Calculated properties

We ran DFT-r2SCAN on Fe22ZnC6 (space group Fm-3m) and found that its net magnetic moment μ is 1.8 μ_B/atom.
We ran DFT-r2SCAN on Nb4Fe2In5 (space group P2/m, no. 10) and found that its DOS at the Fermi level is 0.37 per eV per atom.
When MnCoRuSb (space group F-43m, no. 216) is calculated with DFT-r2SCAN, the magnetic polarization J is 1.02 T and the spin polarization of the density of states at the Fermi level is 87 %.
When SrMgIn2Ga2 (space group P-3m1) is calculated with DFT-r2SCAN, the first-neighbor distance r(In–Ga) is 2.78 Å, the first-neighbor distance r(Mg–In) is 3.15 Å and the first-neighbor distance r(Sr–Ga) is 3.49 Å.
When Sr3TiTaO7 (space group Imm2) is calculated with r²SCAN+U, the DOS at the Fermi level is 0.11 per eV per atom.
We ran r²SCAN+rVV10 on C20H20N6NiO10 (space group P-1, no. 2) and found that its calculated energy band gap is 1.3 eV.
When Nb6MnRu (space group I4/mmm) is calculated with DFT-r2SCAN, the bulk modulus K is 175 GPa.
When La3Ga3Al2 (space group Cmcm, no. 63) is calculated with DFT-r2SCAN, the 5d orbital population per La atom (occupied states) is 2.1, the barycentre of the filled part of the La 5d band referenced to the Fermi energy is -1.58 eV, the 4f orbital population per La atom (occupied states) is 0.1, the barycentre of the filled part of the La 4f band referenced to the Fermi energy is -1.31 eV, the 4s orbital population per Ga atom (occupied states) is 1.1 and the barycentre of the filled part of the Ga 4s band referenced to the Fermi energy is -6.43 eV.